DFT results

Calculations on an O atom (bonded to 3 Ga; 3.08 Å from the defect) (the 2nd highest in coupling of 3 such) at an O vacancy (charge 0; the missing O was bonded to 3 Ga; nearest metals Ga at 1.3 Å, Ga at 1.8 Å, Ga at 1.9 Å, Ga at 3.2 Å and Ga at 3.4 Å) in Ga2O3 in the amorphous state with LAK on r²SCAN geometries (remark: such values missed their lab check; a learned potential made the glass; includes a lasting rearrangement of the glass) yield a ¹⁷O C_Q of 5.53 MHz.

With HSE06 on r²SCAN geometries, we obtain for an O atom (bonded to 1 In, 1 Ga and 2 Zn; 3.20 Å from the defect) at an O vacancy (charge 0; the missing O was bonded to 1 In, 1 Ga and 1 Zn; nearest metals Ga at 1.5 Å, In at 1.7 Å, Zn at 2.3 Å, In at 3.2 Å and Zn at 3.4 Å) in amorphous In-Ga-Zn-O (In:Ga:Zn = 4:2:3) (remark: such values missed their lab check; a learned potential made the glass) a ¹⁷O C_Q of 2.40 MHz.

Calculations on an O atom (bonded to 2 In and 2 Ga at 1.93 to 2.27 Å) in amorphous In-Ga-Zn-O (In:Ga:Zn = 3:1:1) (undefected host, quenched structure no. 1) with LAK on r²SCAN geometries (remark: such values missed their lab check; a learned potential made the glass) yield a ¹⁷O C_Q of 2.44 MHz.

With HSE06 on r²SCAN geometries, we obtain for an O atom (bonded to 2 In and 1 Ga at 1.84 to 2.17 Å) in amorphous In-Ga-Zn-O (In:Ga:Zn = 2:1:1) (undefected host, quenched structure no. 1) (remark: such values missed their lab check; a learned potential made the glass) a ¹⁷O C_Q of 6.23 MHz.

With HSE06 on r²SCAN geometries, we obtain for an O atom (bonded to 2 Ga and 1 Zn; 3.10 Å from the defect) at interstitial H (charge -1; as H on metal; nearest metals In at 1.7 Å, Zn at 3.0 Å, Ga at 3.2 Å, Zn at 3.4 Å and Zn at 3.5 Å) in melt-quenched amorphous InGaZnO4 (quench rate 270 K/ps) (remark: such values missed their lab check; a learned potential made the glass; usually not the lowest form at this charge) a ¹⁷O C_Q of 5.65 MHz.

Calculations on an O atom (bonded to 3 In and 1 Ga at 1.87 to 2.61 Å) in amorphous In-Ga oxide (In:Ga = 1:1) (defect-free, quenched sample 3) with r²SCAN with semicore states (remark: such values missed their lab check; a learned potential made the glass) yield a ¹⁷O C_Q of 3.53 MHz.

Calculations on an O atom (bonded to 1 Ga and 2 Zn; 2.54 Å from the defect) at interstitial H (charge -1; as H on metal; nearest metals Zn at 1.7 Å, Zn at 1.7 Å, Zn at 2.6 Å, Ga at 2.6 Å and Zn at 3.4 Å) in Ga-Zn-O in the amorphous phase (Ga:Zn at. ratio 1:2) with DFT (r2SCAN) (remark: such values missed their lab check; a learned potential made the glass; usually not the lowest form at this charge) yield a ¹⁷O C_Q of 5.57 MHz and an electric field gradient asymmetry parameter of 0.17.

Calculations on an O atom (bonded to 2 In and 1 Ga; 3.84 Å from the defect) at interstitial H (charge -1; as H on metal; nearest metals In at 1.8 Å, In at 2.0 Å, In at 2.9 Å, In at 3.0 Å and Ga at 3.0 Å) in amorphous In-Ga-Zn oxide (In:Ga:Zn = 4:1:1) with HSE06 on r²SCAN geometries (remark: such values missed their lab check; a learned potential made the glass; usually not the lowest form at this charge) yield a ¹⁷O C_Q of 5.48 MHz.

With DFT (r2SCAN), we obtain for an O atom (bonded to 1 Ga and 2 Zn; 1.95 Å from the defect) at interstitial H (charge +1; as a hydroxyl; nearest metals Zn at 2.2 Å, Zn at 2.5 Å, Zn at 2.5 Å, In at 2.7 Å and Zn at 3.1 Å) in amorphous In-Ga-Zn-O (In:Ga:Zn = 1:1:2) (remark: such values missed their lab check; a learned potential made the glass) a ¹⁷O C_Q of 4.01 MHz and an electric field gradient asymmetry parameter of 0.63.

With LAK on r²SCAN geometries, we obtain for an O atom (bonded to 1 Ga and 3 Zn; to 1 Ga and 2 Zn without the defect; 3.54 Å from the defect) at interstitial H (charge -1; as a hydroxyl; nearest metals Ga at 2.4 Å, Zn at 2.5 Å, Zn at 2.5 Å, Zn at 2.6 Å and Zn at 3.0 Å) in Ga-Zn-O in the amorphous phase (Ga:Zn at. ratio 1:5) (remark: such values missed their lab check; a learned potential made the glass; it may ionize in a larger cell; metals trap two of the electrons, and in HSE06 such forms are almost never as stable as charge +1; includes a lasting rearrangement of the glass) a ¹⁷O C_Q of 1.63 MHz.

Calculations on an O atom (bonded to 1 In and 3 Zn at 1.97 to 2.07 Å) in In-Zn-O in the amorphous phase (In:Zn at. ratio 1:3) (undefected host, quenched structure no. 2) with HSE06 on r²SCAN geometries (remark: such values missed their lab check; a learned potential made the glass) yield a ¹⁷O C_Q of -2.86 MHz.

With DFT (r2SCAN), we obtain for an O atom (bonded to 3 In and 1 Zn; 3.14 Å from the defect) at an O vacancy (charge +2; the missing O was bonded to 4 In and 1 Zn; nearest metals Zn at 2.2 Å, In at 2.5 Å, In at 2.6 Å, In at 2.7 Å and In at 2.8 Å) in In-Zn-O in the amorphous phase (In:Zn at. ratio 5:1) (remark: such values missed their lab check; a learned potential made the glass) a ¹⁷O C_Q of 2.89 MHz and an electric field gradient asymmetry parameter of 0.72.

With HSE06 on r²SCAN geometries, we obtain for an O atom (bonded to 2 In and 2 Zn; 3.73 Å from the defect) at interstitial H (charge +1; as a hydroxyl; nearest metals Zn at 2.3 Å, In at 2.4 Å, In at 2.5 Å, Zn at 2.6 Å and In at 3.0 Å) in amorphous In-Ga-Zn-O (In:Ga:Zn = 5:1:6) (remark: such values missed their lab check; a learned potential made the glass) a ¹⁷O C_Q of 2.83 MHz.

With LAK on r²SCAN geometries, we obtain for an O atom (bonded to 2 In and 2 Zn; to 2 In and 1 Zn without the defect; 3.69 Å from the defect) at an O vacancy (charge 0; the missing O was bonded to 4 In; nearest metals In at 1.7 Å, In at 1.8 Å, In at 2.5 Å, Zn at 2.9 Å and In at 2.9 Å) in In-Zn-O in the amorphous phase (In:Zn at. ratio 1:2) (remark: such values missed their lab check; a learned potential made the glass; includes a lasting rearrangement of the glass) a ¹⁷O C_Q of 3.89 MHz.

Calculations on an O atom (bonded to 2 Ga and 1 Zn at 1.86 to 1.96 Å) in amorphous In-Ga-Zn-O (In:Ga:Zn = 1:3:2) (undefected host, quenched structure no. 5) with r²SCAN with semicore states (remark: such values missed their lab check; a learned potential made the glass) yield a ¹⁷O C_Q of 4.92 MHz.

Calculations on an O atom (bonded to 1 In and 2 Ga; 2.78 Å from the defect) at interstitial H (charge -1; as a hydroxyl; nearest metals Zn at 2.5 Å, Ga at 2.5 Å, In at 2.8 Å, Zn at 2.8 Å and In at 3.0 Å) in amorphous In-Ga-Zn-O (In:Ga:Zn = 2:2:1) with HSE06 on r²SCAN geometries (remark: such values missed their lab check; a learned potential made the glass; metals trap two of the electrons, and in HSE06 such forms are almost never as stable as charge +1) yield a ¹⁷O C_Q of 5.74 MHz.

With LAK on r²SCAN geometries, we obtain for an O atom (bonded to 2 In and 1 Ga; 3.74 Å from the defect) at interstitial H (charge -1; as H on metal; nearest metals Zn at 1.8 Å, In at 1.9 Å, In at 2.8 Å, Zn at 3.1 Å and Ga at 3.3 Å) in amorphous In-Ga-Zn-O (In:Ga:Zn = 3:1:2) (remark: such values missed their lab check; a learned potential made the glass; usually not the lowest form at this charge) a ¹⁷O C_Q of 4.68 MHz.

With DFT (r2SCAN), we obtain for an O atom (bonded to 1 In, 1 Ga and 1 Zn; 2.75 Å from the defect) at an O vacancy holding two H (charge +2; as one H on metal and a hydroxyl; the missing O was bonded to 1 In, 1 Ga and 2 Zn; nearest metals Ga at 1.9 Å, Zn at 2.0 Å, Zn at 2.2 Å, In at 3.1 Å and Ga at 3.5 Å) in amorphous In-Ga-Zn-O (In:Ga:Zn = 1:3:6) (remark: such values missed their lab check; a learned potential made the glass) a ¹⁷O C_Q of 4.26 MHz and an electric field gradient asymmetry parameter of 0.55.

Calculations on an O atom (bonded to 2 In and 2 Ga at 1.97 to 2.22 Å) in amorphous In-Ga-Zn-O (In:Ga:Zn = 2:3:1) (undefected host, quenched structure no. 2) with HSE06 on r²SCAN geometries (remark: such values missed their lab check; a learned potential made the glass; the sign means little, as η is near 1) yield a ¹⁷O C_Q of -2.36 MHz.

With DFT (r2SCAN), we obtain for an O atom (bonded to 3 In; to 4 In without the defect; 3.60 Å from the defect) at interstitial H (charge -1; as a hydroxyl; nearest metals In at 2.7 Å, In at 2.7 Å, In at 2.9 Å, In at 3.1 Å and Zn at 3.1 Å) in In-Zn-O in the amorphous phase (In:Zn at. ratio 1:1) (remark: such values missed their lab check; a learned potential made the glass; it may ionize in a larger cell; metals trap two of the electrons, and in HSE06 such forms are almost never as stable as charge +1; includes a lasting rearrangement of the glass; the sign means little, as η is near 1) a ¹⁷O C_Q of -4.69 MHz and an electric field gradient asymmetry parameter of 0.94.

With LAK on r²SCAN geometries, we obtain for an O atom (bonded to 1 In, 1 Ga and 1 Zn at 1.82 to 2.09 Å) in amorphous In-Ga-Zn-O (In:Ga:Zn = 1:2:1) (undefected host, quenched structure no. 3) (remark: such values missed their lab check; a learned potential made the glass) a ¹⁷O C_Q of 5.59 MHz.

With DFT (r2SCAN), we obtain for an O atom (of a hydroxyl; neighbours Ga at 1.94 Å (which has 5 O), Zn at 2.03 Å (4 O); H at 0.968 Å; 0.97 Å from the defect) at interstitial H (charge +1; as a hydroxyl; nearest metals Ga at 2.5 Å, Zn at 2.5 Å, Zn at 2.6 Å, Zn at 2.7 Å and In at 2.8 Å) in amorphous In-Ga-Zn-O (In:Ga:Zn = 1:1:4) (remark: such values missed their lab check; a learned potential made the glass) a ¹⁷O C_Q of -7.27 MHz and an electric field gradient asymmetry parameter of 0.48.

With r²SCAN with semicore states, we obtain for an O atom (bonded to 4 In at 2.06 to 2.23 Å) in In-Zn-O in the amorphous phase (In:Zn at. ratio 2:1) (undefected host, quenched structure no. 1) (remark: such values missed their lab check; a learned potential made the glass) a ¹⁷O C_Q of -2.30 MHz.